Relaxed structures from a DFT study of interstitial C in MgZn7Se8 (F-43m)

They can include metastable forms and reference structures, such as a clean host or a free molecule. Learned potentials proposed many of the starting structures, and made any amorphous part.

A periodic cell (CMg8Se64Zn56, charge +4), relaxed in r2SCAN:
129
Lattice="-11.4043 0 11.4043 0 11.4043 11.4043 -11.4043 11.4043 0" pbc="T T T"
Zn -2.856 2.858 0.013
Zn -5.667 2.848 2.847
Zn -8.465 5.715 2.836
Zn -2.845 5.669 2.846
Zn -5.707 8.473 2.834
Zn -11.418 8.602 2.846
Zn -8.602 11.422 2.842
Zn -2.855 0.014 2.855
Zn -0.014 2.859 2.856
Se -4.275 4.277 4.275
Se -7.128 7.134 4.295
Se -9.969 9.971 4.274
Se -12.827 12.827 4.27
Zn -8.467 2.833 5.711
Zn -2.848 2.848 5.667
Mg -11.408 5.743 5.743
Zn -5.692 5.694 5.693
Zn -2.832 8.468 5.711
Zn -14.264 8.575 5.713
Zn -8.561 8.563 5.719
Zn -11.407 11.406 5.68
Mg -5.74 11.413 5.743
Zn -8.575 14.265 5.712
Se -7.133 4.294 7.131
Se -4.293 7.132 7.131
Se -12.811 9.964 7.113
Se -9.966 12.809 7.112
Se -15.644 12.859 7.135
Se -12.86 15.643 7.133
Se -9.94 7.176 7.178
Se -7.175 9.942 7.175
Zn -5.713 2.837 8.466
Zn -2.834 5.712 8.467
Zn -14.259 11.387 8.466
Zn -11.386 14.262 8.466
Zn -11.417 2.848 8.601
Zn -14.263 5.716 8.575
Zn -8.561 5.721 8.562
Zn -11.398 8.563 8.561
Zn -5.719 8.563 8.561
Zn -8.561 11.399 8.561
Zn -2.841 11.422 8.604
Zn -5.713 14.266 8.575
Se -7.176 7.177 9.941
Se -12.819 12.82 9.871
Se -15.738 15.735 9.854
Se -9.972 4.276 9.971
Se -12.808 7.111 9.967
Se -15.637 9.949 9.953
Se -9.953 9.952 9.953
Se -4.272 9.97 9.97
Se -7.11 12.81 9.966
Se -18.538 12.862 9.963
Se -9.951 15.637 9.953
Se -12.861 18.537 9.962
Zn -17.452 11.033 11.031
Zn -14.297 14.282 10.96
Zn -11.032 17.453 11.032
Zn -8.601 2.849 11.417
Zn -11.406 5.683 11.407
Mg -5.742 5.744 11.41
Zn -14.258 8.468 11.386
Zn -19.954 8.552 11.401
Zn -8.561 8.563 11.399
Zn -2.844 8.602 11.417
Mg -22.804 11.4 11.401
Mg -11.397 11.4 11.399
Zn -5.68 11.407 11.406
Zn -8.465 14.262 11.386
Se -12.826 4.268 12.826
Se -9.965 7.111 12.81
Se -12.819 9.87 12.82
Se -7.113 9.966 12.811
Se -9.871 12.822 12.821
Se -4.269 12.826 12.827
Se -18.58 15.658 12.839
Se -15.655 18.579 12.841
Se -15.641 7.135 12.86
Se -18.536 9.964 12.861
Se -21.363 12.866 12.861
Se -7.132 15.644 12.861
Se -9.962 18.536 12.862
Se -12.862 21.362 12.863
Se -15.333 13.057 13.055
Se -13.057 15.345 13.058
C -13.834 13.839 13.834
Zn -8.574 5.716 14.264
Zn -11.384 8.467 14.258
Zn -5.713 8.577 14.263
Zn -14.276 10.962 14.297
Zn -8.467 11.39 14.26
Zn -10.962 14.305 14.277
Zn -17.315 14.471 14.466
Zn -14.466 17.312 14.467
Se -13.056 13.058 15.335
Se -12.857 7.133 15.643
Se -9.951 9.95 15.637
Se -7.131 12.857 15.645
Se -21.336 15.638 15.637
Se -15.638 21.337 15.638
Se -15.731 9.856 15.736
Se -18.577 12.842 15.654
Se -9.852 15.735 15.739
Se -18.55 18.55 15.669
Se -12.84 18.577 15.657
Se -15.797 15.796 15.798
Mg -22.783 17.094 17.095
Zn -19.938 19.938 17.119
Mg -17.094 22.782 17.097
Zn -17.227 17.229 17.227
Zn -14.465 14.471 17.314
Zn -11.031 11.033 17.451
Se -12.86 9.964 18.537
Se -9.963 12.861 18.539
Se -18.55 15.669 18.55
Se -15.651 12.843 18.581
Se -12.839 15.658 18.581
Se -15.668 18.549 18.551
Se -21.352 18.567 18.568
Se -18.569 21.352 18.569
Zn -19.937 17.121 19.937
Zn -17.12 19.938 19.937
Zn -11.399 8.553 19.955
Zn -19.956 22.805 19.956
Se -15.637 15.638 21.337
Se -21.344 21.344 21.346
Se -12.859 12.866 21.365
Se -18.567 18.567 21.354
Mg -17.093 17.096 22.785

A periodic cell (CMg8Se64Zn56, atomic moments summing to 1.2 μB), relaxed in r2SCAN:
129
Lattice="-11.4043 0 11.4043 0 11.4043 11.4043 -11.4043 11.4043 0" pbc="T T T"
Zn -2.839 2.841 0.002
Mg -5.708 5.707 0
Zn -8.568 8.57 0.021
Mg -11.386 11.385 0.029
Se -4.274 4.274 4.266
Se -7.128 7.129 4.269
Se -9.975 9.978 4.25
Se -12.828 12.83 4.271
Mg -5.701 0.001 5.7
Zn -8.548 2.857 5.695
Zn -2.849 2.853 5.695
Zn -5.702 5.705 5.692
Mg -0.001 5.7 5.698
Zn -8.559 8.564 5.687
Zn -11.394 11.398 5.684
Se -7.123 4.273 7.119
Se -4.272 7.124 7.118
Se -9.967 7.159 7.119
Se -12.829 9.956 7.088
Se -7.156 9.968 7.121
Se -9.954 12.831 7.089
Se -15.648 12.865 7.152
Se -12.863 15.648 7.154
Zn -8.564 5.712 8.515
Zn -11.399 8.558 8.531
Zn -5.705 8.57 8.516
Zn -14.247 11.394 8.516
Zn -8.553 11.403 8.531
Zn -11.386 14.254 8.518
Zn -11.338 2.824 8.621
Zn -5.696 2.857 8.553
Zn -14.246 5.712 8.596
Zn -2.852 5.701 8.552
Zn -17.125 8.618 8.621
Zn -2.821 11.352 8.607
Zn -5.706 14.25 8.593
Zn -8.603 17.128 8.61
Se -7.175 7.178 9.893
Se -9.941 9.944 9.928
Se -12.829 12.834 9.891
Se -15.638 15.642 9.944
Se -9.958 4.296 9.985
Se -12.812 7.146 9.993
Se -15.659 9.998 9.989
Se -4.289 9.969 9.978
Se -18.536 12.823 9.966
Se -7.142 12.815 9.99
Se -9.987 15.665 9.982
Se -12.821 18.538 9.966
Zn -8.58 2.83 11.378
Zn -11.395 5.707 11.41
Mg -5.718 5.721 11.36
Zn -14.249 8.564 11.413
Zn -8.549 8.553 11.386
Zn -2.831 8.585 11.376
Zn -17.121 11.384 11.385
Mg -11.396 11.398 11.394
Zn -5.704 11.398 11.409
Zn -14.218 14.221 11.353
Zn -8.56 14.253 11.412
Zn -11.379 17.122 11.381
Se -15.646 12.771 12.743
Se -12.771 15.648 12.742
Se -12.826 4.275 12.827
Se -9.971 7.138 12.832
Se -18.536 9.985 12.84
Se -7.138 9.973 12.832
Se -4.275 12.827 12.827
Se -18.639 15.684 12.768
Se -9.986 18.537 12.84
Se -15.684 18.641 12.767
Se -15.645 7.163 12.857
Se -12.855 9.954 12.87
Se -21.342 12.86 12.873
Se -9.952 12.857 12.868
Se -7.164 15.646 12.86
Se -12.862 21.343 12.874
Zn -17.02 14.356 14.015
Zn -14.359 17.019 14.005
Zn -14.256 5.703 14.246
Zn -8.563 5.689 14.246
Zn -17.106 8.556 14.248
Zn -5.688 8.567 14.248
Zn -14.273 11.402 14.249
Zn -11.398 14.276 14.249
Zn -5.701 14.258 14.247
Zn -8.556 17.109 14.25
Zn -11.401 2.852 14.25
Zn -11.405 8.554 14.252
Zn -8.551 11.408 14.251
Zn -2.85 11.405 14.251
Zn -19.91 11.454 14.286
Zn -11.451 19.917 14.286
C -15.7 15.692 14.684
Se -12.861 7.159 15.642
Se -15.649 9.945 15.646
Se -7.158 12.862 15.644
Se -18.463 12.971 15.572
Se -21.348 15.646 15.645
Se -9.946 15.65 15.648
Se -12.968 18.465 15.564
Se -15.646 21.35 15.646
Se -9.975 9.977 15.68
Se -12.828 12.83 15.683
Se -18.528 18.528 15.677
Se -15.636 15.728 16.506
Zn -14.258 8.55 17.097
Zn -8.555 8.557 17.1
Mg -17.108 11.447 17.061
Zn -11.393 11.396 17.105
Zn -19.918 14.256 17.064
Mg -11.449 17.111 17.063
Zn -14.251 19.92 17.062
Zn -14.05 14.063 17.384
Zn -17.302 17.309 17.388
Se -12.825 9.972 18.527
Se -9.972 12.826 18.529
Se -18.608 15.669 18.628
Se -21.347 18.566 18.56
Se -15.667 18.622 18.64
Se -18.568 21.348 18.563
Se -15.655 12.779 18.66
Se -12.764 15.659 18.677
Zn -11.397 8.556 19.949
Zn -8.553 11.401 19.951
Se -21.35 21.351 21.345
Se -12.84 12.842 21.375
Se -15.641 15.643 21.36
Se -18.579 18.581 21.372

A periodic cell (CMg8Se64Zn56, charge +1, atomic moments summing to 0.7 μB), relaxed in r2SCAN:
129
Lattice="-11.4043 0 11.4043 0 11.4043 11.4043 -11.4043 11.4043 0" pbc="T T T"
Zn -2.744 0.078 2.665
C -12.814 12.817 3.422
Se -4.312 4.31 4.259
Se -7.134 7.128 4.26
Se -9.945 9.943 4.259
Se -12.722 12.95 5.173
Zn -5.745 5.74 5.714
Zn -8.521 8.519 5.715
Zn -3.221 3.218 6.086
Zn -11.061 11.042 6.072
Se -7.138 4.276 7.13
Se -4.283 7.135 7.129
Se -9.941 7.152 7.163
Se -12.844 9.9 7.208
Se -7.157 9.938 7.164
Se -15.724 12.845 7.24
Se -9.903 12.833 7.214
Se -12.852 15.732 7.257
Zn -5.773 2.875 8.622
Zn -8.553 5.703 8.565
Zn -2.884 5.781 8.631
Zn -11.377 8.485 8.622
Zn -5.704 8.553 8.565
Zn -14.253 11.408 8.608
Zn -8.482 11.372 8.629
Zn -11.409 14.251 8.615
Se -9.98 4.271 9.973
Se -12.85 7.107 9.988
Se -7.157 7.155 9.951
Se -9.93 9.925 9.966
Se -15.692 9.964 9.974
Se -4.274 9.976 9.975
Se -18.553 12.809 9.986
Se -7.104 12.845 9.994
Se -12.866 12.861 9.969
Se -15.665 15.662 9.963
Se -9.969 15.686 9.979
Se -12.811 18.556 9.994
Zn -8.533 2.872 11.386
Zn -11.383 5.72 11.389
Zn -8.534 8.535 11.431
Zn -2.872 8.541 11.396
Zn -14.26 8.555 11.407
Zn -17.107 11.402 11.406
Mg -11.393 11.388 11.415
Zn -5.713 11.38 11.398
Zn -14.273 14.27 11.418
Zn -8.554 14.256 11.412
Mg -17.119 17.118 11.437
Zn -11.406 17.105 11.411
Se -12.875 4.312 12.765
Se -9.975 7.115 12.843
Se -18.535 9.962 12.818
Se -7.116 9.971 12.847
Se -21.304 12.811 12.787
Se -15.682 12.825 12.828
Se -4.304 12.867 12.779
Se -12.832 15.678 12.829
Se -9.97 18.531 12.823
Se -12.815 21.308 12.798
Se -15.66 7.157 12.853
Se -12.867 9.939 12.858
Se -9.943 12.86 12.858
Se -18.573 15.642 12.877
Se -7.158 15.652 12.857
Se -15.645 18.573 12.878
Zn -11.485 2.755 14.019
Zn -14.241 5.74 14.243
Zn -17.099 8.561 14.245
Zn -11.405 8.554 14.249
Zn -19.922 11.416 14.241
Zn -14.253 11.404 14.249
Zn -8.559 11.4 14.249
Zn -11.411 14.247 14.246
Zn -5.738 14.237 14.247
Zn -8.565 17.094 14.245
Zn -11.419 19.922 14.244
Zn -17.105 14.254 14.251
Zn -19.992 17.064 14.28
Zn -14.258 17.101 14.252
Zn -17.058 19.996 14.284
Se -12.863 7.161 15.648
Se -15.649 9.942 15.641
Se -18.563 12.856 15.647
Se -7.167 12.858 15.648
Se -21.447 15.538 15.566
Se -9.951 15.643 15.638
Se -12.859 18.555 15.646
Se -15.533 21.446 15.585
Se -9.98 9.973 15.671
Se -12.834 12.826 15.671
Se -15.681 15.675 15.674
Se -18.53 18.531 15.658
Mg -11.393 5.67 17.05
Zn -19.976 14.265 17.049
Zn -8.551 8.546 17.087
Zn -14.256 8.562 17.101
Mg -17.099 11.398 17.104
Zn -11.408 11.402 17.094
Mg -5.68 11.389 17.053
Zn -14.256 14.254 17.097
Zn -8.568 14.255 17.098
Zn -17.115 17.108 17.084
Mg -11.4 17.095 17.105
Zn -14.263 19.962 17.056
Se -12.837 9.979 18.522
Se -9.984 12.833 18.521
Se -18.555 15.673 18.495
Se -21.356 18.539 18.523
Se -15.681 18.545 18.497
Se -18.546 21.349 18.525
Se -15.647 12.858 18.553
Se -12.861 15.643 18.555
Zn -11.401 8.543 19.912
Zn -8.544 11.4 19.913
Zn -17.117 14.257 19.914
Zn -19.959 17.108 19.93
Zn -14.259 17.113 19.917
Zn -17.115 19.951 19.931
Zn -14.254 11.41 19.952
Zn -11.413 14.252 19.951
Se -12.869 12.865 21.349
Se -15.676 15.67 21.294
Se -18.566 18.558 21.326
Se -21.329 21.325 21.29
Mg -11.38 11.376 22.735
Zn -14.291 14.287 22.741
Mg -17.112 17.107 22.79
Zn -19.958 19.953 22.781

A periodic cell (CMg8Se64Zn56, charge +3, atomic moments summing to 0.6 μB), relaxed in r2SCAN:
129
Lattice="-11.4043 0 11.4043 0 11.4043 11.4043 -11.4043 11.4043 0" pbc="T T T"
Mg -0.004 0.005 0.005
Zn -2.854 2.857 0.007
Zn -8.554 8.556 0
Zn -5.669 2.847 2.844
Zn -8.477 5.701 2.839
Zn -2.846 5.673 2.846
Zn -5.703 8.483 2.841
Zn -2.853 0.009 2.853
Zn -0.007 2.857 2.853
Zn -11.43 8.59 2.859
Zn -8.591 11.434 2.858
Se -4.273 4.273 4.273
Se -7.129 7.129 4.285
Se -9.974 9.973 4.267
Se -12.824 12.826 4.27
Zn -8.477 2.845 5.701
Zn -2.845 2.847 5.668
Mg -11.421 5.741 5.739
Zn -5.691 5.696 5.689
Zn -2.842 8.483 5.7
Zn -14.265 8.573 5.705
Zn -8.562 8.564 5.711
Zn -11.405 11.407 5.688
Mg -5.739 11.424 5.74
Zn -8.57 14.266 5.704
Se -7.128 4.29 7.127
Se -4.285 7.13 7.127
Se -12.818 9.968 7.117
Se -9.967 12.817 7.116
Se -15.643 12.865 7.14
Se -12.862 15.642 7.138
Se -9.94 7.174 7.173
Se -7.172 9.941 7.171
Zn -5.703 2.846 8.476
Zn -2.841 5.701 8.475
Zn -14.251 11.399 8.476
Zn -11.396 14.252 8.476
Zn -8.555 0 8.553
Zn -11.43 2.863 8.588
Zn -14.264 5.706 8.569
Zn -8.562 5.715 8.562
Zn -11.4 8.565 8.56
Zn -5.712 8.564 8.561
Zn -8.559 11.401 8.559
Zn -2.859 11.434 8.59
Zn -5.704 14.267 8.57
Se -7.172 7.174 9.941
Se -15.633 9.947 9.947
Se -12.825 12.825 9.885
Se -9.945 15.632 9.946
Se -15.721 15.72 9.871
Se -9.974 4.27 9.974
Se -12.817 7.117 9.966
Se -9.955 9.958 9.956
Se -4.267 9.973 9.973
Se -7.115 12.816 9.967
Se -18.534 12.863 9.967
Se -12.862 18.534 9.966
Zn -14.287 14.275 11.039
Zn -11.046 17.426 11.044
Zn -17.418 11.057 11.054
Zn -8.588 2.863 11.429
Zn -11.407 5.691 11.406
Mg -5.738 5.741 11.422
Zn -14.251 8.478 11.395
Zn -8.56 8.564 11.4
Zn -2.86 8.59 11.43
Mg -11.401 11.404 11.402
Zn -5.688 11.406 11.405
Zn -8.475 14.252 11.394
Se -12.828 4.271 12.827
Se -9.966 7.117 12.817
Se -12.823 9.883 12.823
Se -7.116 9.969 12.818
Se -9.883 12.825 12.825
Se -4.269 12.826 12.825
Se -15.643 7.142 12.863
Se -18.535 9.97 12.862
Se -21.358 12.865 12.86
Se -7.139 15.643 12.861
Se -18.573 15.653 12.857
Se -9.968 18.533 12.861
Se -15.653 18.574 12.857
Se -12.862 21.358 12.862
Se -15.397 13.065 13.069
Se -13.062 15.396 13.062
C -13.832 13.835 13.831
Zn -8.569 5.705 14.264
Zn -11.395 8.478 14.251
Zn -5.705 8.573 14.265
Zn -14.274 11.037 14.279
Zn -8.476 11.399 14.251
Zn -11.039 14.281 14.279
Zn -17.209 14.382 14.38
Zn -14.376 17.208 14.378
Se -13.07 13.067 15.396
Se -12.863 7.141 15.644
Se -9.946 9.946 15.632
Se -7.139 12.864 15.643
Se -21.35 15.645 15.645
Se -15.644 21.352 15.645
Se -15.718 9.875 15.718
Se -18.574 12.857 15.651
Se -9.871 15.719 15.721
Se -18.549 18.55 15.676
Se -12.855 18.574 15.654
Se -15.773 15.775 15.773
Mg -22.794 17.102 17.099
Zn -19.937 19.938 17.122
Mg -17.099 22.797 17.1
Zn -14.381 14.382 17.209
Zn -17.193 17.193 17.193
Zn -11.054 11.057 17.415
Se -12.862 9.971 18.532
Se -9.968 12.863 18.534
Se -15.652 12.857 18.574
Se -18.55 15.675 18.55
Se -12.857 15.653 18.573
Se -21.359 18.572 18.571
Se -15.676 18.55 18.551
Se -18.571 21.359 18.57
Zn -19.937 17.124 19.935
Zn -17.123 19.938 19.937
Zn -11.405 8.558 19.957
Se -12.86 12.864 21.359
Se -15.645 15.646 21.351
Se -18.572 18.571 21.359
Se -21.35 21.349 21.35
Mg -17.099 17.103 22.795

A periodic cell (CMg8Se64Zn56, charge -1, atomic moments summing to 0.5 μB), relaxed in r2SCAN:
129
Lattice="-11.4043 0 11.4043 0 11.4043 11.4043 -11.4043 11.4043 0" pbc="T T T"
Zn -8.558 5.712 2.857
Zn -2.876 5.707 2.852
Zn -11.379 8.593 2.862
Zn -14.248 11.413 2.857
Se -4.289 4.271 4.283
Se -7.139 7.137 4.283
Se -9.948 10.032 4.267
Se -12.827 12.842 4.276
Zn -8.558 2.849 5.708
Mg -11.387 5.71 5.72
Zn -5.721 5.699 5.714
Zn -2.881 8.536 5.684
Zn -14.241 8.58 5.73
Zn -8.561 8.582 5.705
Mg -17.101 11.417 5.723
Zn -11.399 11.425 5.71
Zn -14.255 14.255 5.713
Se -7.139 4.264 7.144
Se -4.288 7.116 7.132
Se -12.818 10.005 7.15
Se -9.972 12.847 7.136
Se -12.845 15.653 7.14
Se -9.934 7.179 7.173
Se -7.152 9.937 7.18
Se -15.648 12.884 7.175
Zn -0.03 8.515 8.534
Zn -2.889 11.365 8.546
Zn -5.717 14.26 8.546
Zn -14.25 5.712 8.578
Zn -8.539 5.703 8.573
Zn -5.735 8.498 8.592
Zn -17.099 8.59 8.599
Zn -11.401 8.566 8.566
Zn -14.265 11.427 8.574
Zn -8.557 11.407 8.552
Zn -17.121 14.255 8.617
Zn -11.417 14.263 8.56
Zn -14.263 17.075 8.553
Se -10.166 4.335 9.838
Se -18.605 12.624 9.754
Se -7.146 7.091 10.025
Se -12.842 7.156 9.994
Se -9.938 9.95 9.959
Se -4.298 9.948 9.99
Se -15.692 10.029 10.016
Se -7.132 12.831 9.988
Se -12.871 12.884 9.962
Se -15.659 15.7 9.97
Se -9.981 15.686 9.988
Se -12.846 18.515 9.978
Zn -8.963 2.632 11.007
Zn -11.438 5.73 11.432
Zn -8.566 8.524 11.411
Zn -19.958 8.572 11.408
Zn -14.276 8.587 11.412
Mg -0.061 11.331 11.373
Mg -11.418 11.409 11.409
Zn -5.716 11.391 11.413
Zn -17.128 11.53 11.437
Zn -2.865 14.247 11.397
Zn -14.316 14.258 11.427
Zn -8.565 14.256 11.411
Zn -11.417 17.111 11.419
Mg -5.711 17.109 11.407
Zn -14.286 19.916 11.416
Mg -17.21 17.006 11.656
Se -18.363 14.758 11.922
Se -12.86 4.274 12.829
Se -9.937 7.065 12.844
Se -18.538 10.008 12.823
Se -7.128 9.962 12.843
Se -21.454 12.811 12.819
Se -4.283 12.824 12.833
Se -12.838 15.691 12.845
Se -9.978 18.544 12.838
Se -15.667 7.17 12.864
Se -12.853 9.933 12.873
Se -15.701 12.897 12.921
Se -9.951 12.863 12.875
Se -7.167 15.647 12.87
Se -15.644 18.558 12.91
Se -12.896 21.319 12.868
C -18.235 15.923 13.415
Zn -19.701 17.004 14.117
Zn -11.388 8.502 14.226
Zn -14.282 11.43 14.213
Zn -19.925 11.488 14.224
Zn -11.401 2.873 14.25
Zn -17.127 8.578 14.255
Zn -8.557 11.391 14.256
Zn -11.42 14.265 14.262
Zn -5.71 14.253 14.261
Zn -14.213 17.148 14.304
Zn -17.098 19.958 14.305
Zn -17.104 14.669 14.445
Se -12.873 7.147 15.642
Se -15.655 9.951 15.642
Se -18.525 12.938 15.61
Se -21.298 15.664 15.566
Se -9.987 9.947 15.666
Se -12.831 12.813 15.679
Se -7.165 12.857 15.653
Se -9.946 15.651 15.653
Se -18.51 18.541 15.713
Se -12.813 18.616 15.682
Se -15.63 21.374 15.669
Se -15.509 15.781 15.874
Mg -22.777 17.067 17.043
Mg -17.143 11.419 17.072
Zn -11.428 11.369 17.073
Zn -19.967 14.263 17.062
Zn -19.968 19.905 17.071
Zn -14.211 14.205 17.164
Zn -17.083 17.169 17.16
Se -12.854 9.953 18.521
Se -10.017 12.802 18.488
Se -18.535 15.685 18.527
Se -21.37 18.537 18.55
Se -18.549 21.269 18.493
Se -15.67 12.839 18.569
Se -12.875 15.665 18.564
Se -15.654 18.581 18.593
Zn -8.618 11.253 19.798
Zn -11.487 14.21 19.885
Zn -19.96 17.106 19.951
Se -12.898 12.833 21.334
Se -21.381 21.305 21.32
Se -15.657 15.645 21.351
Se -18.574 18.571 21.356

A periodic cell (CMg4Se32Zn28, charge +2), relaxed in r2SCAN:
65
Lattice="0 11.4043 0 -11.4043 0 0 0 0 11.4043" pbc="T T T"
Mg -11.397 0.001 0
Zn -5.731 0.013 0.012
Zn -8.523 2.846 0.035
Zn -2.892 8.553 0.029
Se -10.026 7.154 1.324
Se -1.449 4.25 1.406
Se -7.129 9.981 1.425
Se -1.496 9.971 1.432
Se -9.931 1.458 1.454
Se -4.301 1.454 1.458
Se -7.144 4.29 1.475
Se -4.254 7.157 1.507
Zn -8.716 5.679 2.74
Zn -2.635 5.868 2.748
Zn -11.335 8.653 2.747
Zn -8.528 0.03 2.844
Zn -5.818 2.804 2.809
Zn -0.019 2.813 2.822
Zn -2.893 11.377 2.848
Zn -5.739 8.543 2.865
Se -7.458 7.277 4.132
Se -1.45 1.404 4.25
Se -9.976 4.201 4.202
Se -1.273 7.208 4.179
Se -4.251 9.896 4.248
Se -10.019 10.072 4.242
Se -7.149 1.469 4.287
Se -3.943 4.439 4.479
Zn -2.649 8.617 5.528
C -4.717 5.681 5.645
Mg -5.652 0.004 5.702
Zn -8.701 2.744 5.679
Mg -11.329 5.703 5.696
Zn -6.638 5.725 5.665
Zn -8.72 8.659 5.727
Zn -0.059 11.387 5.701
Zn -2.615 2.744 5.88
Se -3.971 6.855 6.897
Se -7.157 9.942 7.111
Se -1.469 9.974 7.147
Se -10.015 1.327 7.152
Se -4.245 1.504 7.162
Se -7.419 4.167 7.239
Se -1.248 4.178 7.21
Se -9.983 7.202 7.202
Zn -5.733 2.868 8.543
Zn -2.89 0.016 8.562
Zn -2.623 5.52 8.625
Zn -0.026 8.583 8.59
Zn -8.529 11.378 8.565
Zn -11.323 2.744 8.658
Zn -8.706 5.727 8.653
Zn -5.886 8.669 8.673
Se -4.24 4.247 9.897
Se -7.162 7.114 9.948
Se -9.936 9.951 9.945
Se -7.126 1.434 9.975
Se -1.495 1.433 9.97
Se -1.469 7.154 9.979
Se -4.298 9.965 9.969
Se -10.009 4.248 10.071
Zn -2.893 2.837 11.387
Mg -5.652 5.699 11.402
Zn -0.061 5.709 11.387
Zn -8.539 8.567 11.383

A periodic cell (CMg4Se32Zn28, charge +4), relaxed in r2SCAN with forces of up to 0.11 eV/Å left:
65
Lattice="0 11.4043 0 -11.4043 0 0 0 0 11.4043" pbc="T T T"
Zn -5.693 0.002 0.024
Zn 0.001 5.698 0.025
Mg -0.003 11.401 0.041
Se -4.245 1.412 1.392
Se -1.405 4.248 1.388
Se -10.002 7.164 1.386
Se -7.16 10.009 1.38
Se -9.92 1.49 1.476
Se -1.494 9.916 1.479
Se -6.879 4.549 1.754
Se -4.532 6.894 1.772
Zn -8.528 0.009 2.829
Zn 0 2.877 2.832
Zn -0.012 8.526 2.831
Zn -2.881 11.402 2.833
Zn -5.701 2.596 2.856
Zn -8.831 5.725 2.872
C -5.707 5.715 2.879
Zn -2.592 5.684 2.866
Zn -5.735 8.839 2.878
Se -4.554 4.552 4.031
Se -6.869 6.871 4.035
Se -1.401 1.404 4.211
Se -9.989 9.993 4.203
Se -7.204 1.44 4.267
Se -9.973 4.202 4.271
Se -1.435 7.2 4.27
Se -4.204 9.978 4.273
Mg -5.699 0.015 5.683
Zn -8.581 2.826 5.726
Mg 0 5.702 5.686
Zn -2.832 8.573 5.726
Zn -11.397 11.391 5.68
Zn -2.486 2.475 6.022
Zn -5.723 5.707 6.003
Zn -8.917 8.904 6.015
Se -9.988 1.413 7.123
Se -7.141 9.96 7.144
Se -1.413 9.989 7.12
Se -4.257 1.442 7.174
Se -7.169 4.231 7.171
Se -1.442 4.252 7.158
Se -9.958 7.136 7.167
Se -4.238 7.161 7.161
Zn -2.867 5.675 8.54
Zn -5.725 8.535 8.535
Zn -11.4 8.571 8.549
Zn -8.566 11.391 8.546
Zn 0 2.831 8.554
Zn -5.68 2.87 8.555
Zn -8.533 5.714 8.555
Zn -2.832 11.393 8.559
Se -7.084 1.408 9.947
Se -1.441 1.44 9.944
Se -4.199 4.207 9.919
Se -1.405 7.08 9.944
Se -7.202 7.208 9.912
Se -9.962 9.964 9.945
Se -9.987 4.314 9.956
Se -4.32 9.984 9.953
Zn -8.863 2.531 11.037
Zn -2.534 8.857 11.037
Mg -5.688 5.724 11.169
Zn -2.827 2.822 11.373
Zn -8.582 8.578 11.372

A periodic cell (CMg8Se64Zn56, atomic moments summing to 1.2 μB), relaxed in r2SCAN:
129
Lattice="-11.4043 0 11.4043 0 11.4043 11.4043 -11.4043 11.4043 0" pbc="T T T"
Mg -5.706 5.703 0.002
Zn -8.545 5.72 2.836
Zn -2.851 0.027 2.852
Zn -5.702 2.891 2.891
Zn -2.893 5.673 2.893
Zn -11.416 8.575 2.853
Se -7.174 7.22 4.219
Se -10.01 10.041 4.244
Se -12.849 12.869 4.275
Se -4.372 4.348 4.373
Zn -2.89 2.892 5.7
Mg -11.398 5.7 5.709
Mg -0.001 5.702 5.705
Zn -8.589 8.627 5.673
Zn -11.418 11.453 5.697
Zn -5.815 5.952 5.816
Se -7.05 3.434 7.048
Se -10.011 7.258 7.123
Se -12.813 9.966 7.099
Se -9.983 12.85 7.135
C -7.145 5.25 7.152
Se -4.219 7.219 7.174
Se -7.168 9.961 7.165
Se -15.545 12.745 7.153
Se -12.868 15.652 7.163
Zn -2.834 5.72 8.544
Zn -8.464 5.949 8.466
Zn -11.379 2.894 8.561
Zn -14.261 5.709 8.554
Zn -17.103 8.549 8.562
Zn -11.429 8.584 8.573
Zn -5.674 8.628 8.586
Zn -14.185 11.333 8.577
Zn -8.56 11.417 8.558
Zn -11.411 14.266 8.562
Zn -8.559 17.117 8.558
Zn -11.407 19.954 8.561
Zn -16.904 13.96 8.748
Se -9.882 4.345 9.883
Se -15.645 15.641 9.933
Se -12.826 7.116 9.981
Se -7.12 7.261 10.012
Se -15.668 9.956 9.995
Se -9.958 9.968 9.957
Se -4.245 10.04 10.01
Se -7.136 12.848 9.984
Se -12.864 12.868 9.956
Se -9.987 15.689 9.986
Se -12.834 18.542 9.995
Se -18.549 12.736 10.061
Mg -11.406 0.014 11.407
Zn -14.249 2.869 11.411
Zn -8.563 2.895 11.378
Zn -11.364 5.675 11.362
Mg -5.707 5.701 11.398
Zn -14.242 8.528 11.422
Zn -8.574 8.583 11.428
Zn -2.851 8.576 11.416
Mg -11.416 11.416 11.417
Zn -5.697 11.452 11.419
Zn -14.252 14.265 11.414
Zn -8.564 14.266 11.41
Zn -11.409 17.119 11.409
Zn -8.563 19.954 11.408
Zn -17.09 11.35 11.46
Se -12.831 4.296 12.83
Se -9.981 7.115 12.826
Se -18.56 9.973 12.846
Se -7.099 9.965 12.812
Se -15.681 12.838 12.837
Se -21.357 12.896 12.842
Se -12.835 15.687 12.831
Se -9.995 18.542 12.835
Se -15.649 7.147 12.872
Se -12.869 9.943 12.869
Se -9.957 12.871 12.864
Se -4.275 12.869 12.851
Se -18.566 15.654 12.861
Se -7.164 15.651 12.87
Se -15.64 18.561 12.855
Se -12.865 21.373 12.867
Zn -11.411 2.87 14.248
Zn -11.423 8.528 14.241
Zn -17.09 8.58 14.23
Zn -8.578 11.333 14.183
Zn -19.965 11.455 14.241
Zn -8.553 5.709 14.259
Zn -14.255 11.419 14.254
Zn -17.114 14.266 14.262
Zn -11.418 14.267 14.25
Zn -14.258 17.121 14.259
Zn -17.094 19.951 14.252
Se -7.153 12.742 15.548
Se -12.872 7.146 15.649
Se -15.644 9.959 15.643
Se -9.935 15.641 15.645
Se -21.352 15.653 15.65
Se -12.853 18.56 15.643
Se -15.631 21.342 15.633
Se -9.995 9.956 15.668
Se -12.837 12.839 15.682
Se -18.567 12.877 15.655
Se -15.681 15.687 15.68
Se -18.53 18.535 15.681
Zn -8.752 13.959 16.902
Zn -14.231 8.58 17.089
Zn -8.562 8.55 17.102
Zn -11.462 11.35 17.091
Mg -17.107 11.41 17.108
Zn -19.962 14.273 17.11
Zn -14.264 14.267 17.113
Zn -17.11 17.113 17.109
Zn -14.252 19.95 17.094
Mg -17.097 22.778 17.1
Se -10.06 12.735 18.548
Se -18.538 15.693 18.537
Se -15.681 18.535 18.53
Se -12.847 9.972 18.561
Se -15.657 12.879 18.568
Se -12.863 15.654 18.567
Se -21.355 18.565 18.569
Se -18.566 21.337 18.566
Zn -14.243 11.455 19.965
Zn -17.113 14.274 19.963
Zn -19.964 22.77 19.964
Se -12.842 12.896 21.357
Se -15.651 15.653 21.353
Se -18.57 18.565 21.356
Se -21.365 21.34 21.366
